Simulation summary

When the gas-phase dissociative electron attachment e⁻ + TeF6 → TeF5 + F⁻ is calculated with r²SCAN-D4//ωB97X-D3(BJ) (remark: not checked against measurements), the thermochemical reaction threshold ΔE(0 K) is 0.87 eV. When the gas-phase dissociative ionization e⁻ + Ti(OEt)2 → Ti(OEt) + OEt⁺ (rearranged) + 2 e⁻ is calculated with B2GP-PLYP-D3(BJ)//ωB97X-D3(BJ) (remark: not checked against measurements; a ground state's spin is unsure), the thermochemical reaction threshold ΔE(0 K) is 11.40 eV. When electron-impact dissociative attachment of GaH₃(CO) gas forming GaH₂(CO) and H⁻ is calculated with CCSD(T)//ωB97X-D3(BJ) (remark: not checked against measurements), the thermochemical reaction threshold ΔE(0 K) is 2.58 eV. We ran PBE0-D3(BJ)//ωB97X-D3(BJ) on electron-impact dissociative attachment of PBr₂ gas forming PBr and Br⁻ (remark: not checked against measurements) and found that its thermochemical reaction threshold ΔE(0 K) is -0.51 eV. When the gas-phase EI fragmentation pathway Ni(PF₃)₄ + e⁻ → [Ni(PF₃)₃]⁺ + PF₃ + 2e⁻ is calculated with PBE0-D3(BJ)//ωB97X-D3(BJ) (remark: not checked against measurements; the double hybrid and the other functionals disagree), the thermochemical reaction threshold ΔE(0 K) is 9.33 eV. When dissociative electron capture by gaseous GeFBr₃ to give GeFBr₂⁻ and atomic bromine is calculated with PBE0-D3(BJ)//ωB97X-D3(BJ) (remark: not checked against measurements), the thermochemical reaction threshold ΔE(0 K) is -0.60 eV. We ran PBE0-D3(BJ)//ωB97X-D3(BJ) on the gas-phase dissociative electron attachment e⁻ + Os(OH) → Os + OH⁻ (remark: not checked against measurements; includes a large, rough spin-orbit shift) and found that its thermochemical reaction threshold ΔE(0 K) is 2.14 eV. When OsF(g) + e⁻ → Os(g) + F⁻(g) is calculated with ωB97M-V//ωB97X-D3(BJ) (remark: not checked against measurements; includes a large, rough spin-orbit shift), the thermochemical reaction threshold ΔE(0 K) is 1.03 eV. When the gas-phase dissociative electron attachment e⁻ + SiH2(OEt)2 → SiH2(OEt) + OEt⁻ is calculated with B2GP-PLYP-D3(BJ)//ωB97X-D3(BJ) (remark: not checked against measurements), the thermochemical reaction threshold ΔE(0 K) is 3.40 eV. We ran B2GP-PLYP-D3(BJ)//ωB97X-D3(BJ) on electron-impact cracking of IrFCl gas to IrF⁺ + Cl + 2e⁻ (remark: not checked against measurements) and found that its thermochemical reaction threshold ΔE(0 K) is 13.48 eV. We ran PBE0-D3(BJ)//ωB97X-D3(BJ) on the gas-phase EI fragmentation pathway InCl(NH₂)₂ + e⁻ → [InCl(NH₂)]⁺ + NH₂ + 2e⁻ (remark: not checked against measurements) and found that its thermochemical reaction threshold ΔE(0 K) is 10.28 eV. When the gas-phase dissociative ionization e⁻ + HfH(vinyl)3 → HfH(vinyl)2⁺ + C2H3 + 2 e⁻ is calculated with r²SCAN-D4//ωB97X-D3(BJ) (remark: not checked against measurements), the thermochemical reaction threshold ΔE(0 K) is 9.75 eV.